Computed values

- isolated Ag adatom at the B-type step (triangular microfacet) on Pt(111): r2SCAN+rVV10 (remark: this method missed its lab check on metal adatoms; the slab's magnetism may be an artefact) adatom adsorption energy at the lower step edge, referenced to the isolated atom (negative if bound) -3.511 eV
- one adsorbed Ir atom at a B-type step (triangular microfacet) of Ir(111) with an alternating Ir–Co step edge: RPBE (remark: the same calculation in r2SCAN+rVV10 missed its lab check on metal adatoms; the adatom is metastable, as it's lower once it enters or rearranges the surface; the added element's arrangement is assumed) adatom adsorption energy at the lower step edge, referenced to the isolated atom (negative if bound) -5.562 eV
- isolated Pt adatom on Au(111) at an A step (square microfacet): r2SCAN+rVV10 (remark: this method missed its lab check on metal adatoms) adatom adsorption energy at the lower step edge, referenced to the isolated atom (negative if bound) -5.162 eV
- isolated Mo adatom at the B-type step (triangular microfacet) on Zr(0001): r2SCAN+rVV10 (remark: this method missed its lab check on metal adatoms; the adatom is metastable, as it's lower once it enters or rearranges the surface; the slab's magnetism may be an artefact) adatom adsorption energy at the lower step edge, referenced to the isolated atom (negative if bound) -5.015 eV